Calculated properties

r2SCAN+rVV10 gives the reaction In-O + NH3 → In-NH2 + H-O of one molecule with one In-O bond in glassy InGaZnO4 (at one 2.27 Å bond picked for a low product, with the attacked In bonded to 5 O, and the leaving O to 1 Ga, 2 Zn and 1 In at angles of 90°, 95° and 118° to the bond, in the product) (remark: a learned potential made the glass; other bonds change too; the attacked bond doesn't fully break) a d(In–O) between the attacked and leaving atoms of 2.39 Å, an In(attacked)–N(molecule) distance of 2.27 Å, a distance between the attacking molecule's nitrogen and the transferring hydrogen of 4.20 Å and a r(leaving O···transferred H) of 1.02 Å. a collision-limit estimate on CCSD(T)//PBE0-D3(BJ) gives the gas-phase reaction AlMe2(GeH3) → AlMe2 + GeH3 (remark: not checked against measurements) a common logarithm of an upper bound on the high-pressure-limit rate constant in s⁻¹ at 200 °C of -15.1, a common logarithm of an upper bound on the high-pressure-limit rate constant in s⁻¹ at 300 °C of -9.5 and a common logarithm of an upper bound on the high-pressure-limit rate constant in s⁻¹ at 400 °C of -5.5. DD-PBE0 on HSE06 geometries gives a complex of substitutional lanthanum on the zirconium site and substitutional titanium on the hafnium site in ordered Hf0.5Zr0.5O2 (Pc) (polar orthorhombic phase, Hf and Zr in alternate (001) planes, charge 0, spin 1/2, about C1 symmetry, nucleus: Hf with 7 O at 2.01 to 2.32 Å, 2.14 Å from the atom with the most spin) (remark: a lower, rearranged state exists; the isotropic part lacks core polarization) a Hf-177 isotropic HFCC of -3.41 MHz and a dipolar ¹⁷⁷Hf hyperfine coupling constant T (A∥ = a_iso + 2T) of 2.31 MHz. r²SCAN predicts that a complex of substitutional oxygen on the sulfur site and substitutional titanium on the molybdenum site in molybdenite (molybdenum disulphide) (P6_3/mmc) (2H polytype, at the measured lattice, charge -2, Cs symmetry, local vibrational mode: the 3rd highest of 3, mostly of atoms other than the defect's O, in a phonon gap) (remark: its lab check passed, but had no case like this) has a harmonic wavenumber ν̃ of 262 cm^-1. r²SCAN predicts that P(i) migration in cubic titanium nitride (TiN) (Fm-3m) (P on the N site with that atom kicked out in the ground state, at the highest saddle point for 3D diffusion, where P has 2 N and 2 Ti neighbors) has a net Bader charge of phosphorus of 0.50 e and a V_Bader(P) of 10.0 Å³. HISS gives an O dangling bond (backed by three Hf) with added H near the interface of amorphous HfO2 on monolayer WS2 (1.5 Å into the amorphous HfO2 from interface 2) (remark: one site in one model; the defect moves or rebonds away from this site; a lower structure may be missing; not checked against measurements) a binding energy (positive if bound) relative to a free H atom, Fermi level at the VBM of monolayer WS2 of 4.64 eV. PW6B95-D3(BJ)//ωB97X-D3(BJ) gives the gas-phase formation of Si(OCH3)3(OCHO) and CH3OH from Si(OCH3)4 and HCOOH by protonolysis an enthalpy change of the reaction at 298 K of 14.1 kJ mol⁻¹. r²SCAN gives an O atom (bonded to 2 In and 2 Zn; 3.24 Å from the defect) at an O vacancy (charge +2; the missing O was bonded to 3 In; nearest metals In at 2.1 Å, In at 2.3 Å, In at 2.4 Å, In at 3.0 Å and In at 3.2 Å) in amorphous In-Ga-Zn oxide (In:Ga:Zn = 5:1:6) (remark: not checked against measurements; a learned potential made the glass; without the cell's charged background, about 0.2 eV higher per unit of positive charge; with the core hole its sign may differ) an initial-state oxygen 1s core-electron binding energy minus its mean value in the film without defects of 0.40 eV and a change in the atom's initial-state O 1s binding energy on introducing the defect of 0.37 eV. ωB97M-V/SMD//B3LYP-D4 gives Si–Si bond scission by aqueous OH⁻ in SiF3-Si(SiH3)(GeH3)2 (SiGe cluster model) (with 3 extra explicit water molecules and 1 M etchant, via an associative route) (remark: this method missed its lab check; no saddle was found, so a constrained structure stands in for it) a Gibbs energy of activation for TS1 measured from the separated reactants (Si-O formation and H transfer, 25 °C) of 35.9 kJ mol⁻¹. RPBE on rescaled PBEsol geometries gives a freestanding nanowire (growth direction [110], diameter 0.99 nm) of cubic cobalt (Co) (Fm-3m) (18-atom repeat unit, axial transport at 300 K) (remark: not checked against measurements; a lower magnetic state may have been missed) a G_ball (ΔE_F = -0.2 eV) of 14.4 G₀, a G_ball (ΔE_F = -0.1 eV) of 13.2 G₀, a G_ball (ΔE_F = +0.1 eV) of 13.8 G₀ and a G_ball (ΔE_F = +0.2 eV) of 13.9 G₀. a mean-field microkinetic model on RPBE//rev-vdW-DF2 (worse than guessing on published processes) gives molybdenum thermal ALD on the Mo(110) surface by alternating Mo(C6H6)(CO)3 and (CH3)3CNH2 pulses (doses: 10 Pa for 2 s then 100 Pa for 10 s, with 5 s purges) (remark: this model missed its lab check; the model has no sink for the precursor's carbon, so any that stays limits growth; self-limited growth, with solid Mo2C favoured; the precursor alone deposits more if its residues can form a compound; not yet steady; growth that counts as self-limited may still rise with the dose) a net growth per cycle (GPC) of Mo at 200 °C of 4.3 atoms/nm². optB88-vdW//rev-vdW-DF2 predicts that Si* adlayer on Al/Cu-terminated θ-CuAl2(101) (surface cell area 1.41 nm²) (remark: not checked against measurements; the surface itself rearranges; lies above a mixture of thinner and denser layers in rev-vdW-DF2) has an average formation energy per adsorbed species at 6.4 per square nanometre, relative to SiH4 and H2 in the gas phase of -0.04 eV and an average formation energy per adsorbed species at 8.5 per square nanometre, relative to SiH4 and H2 in the gas phase of 0.06 eV.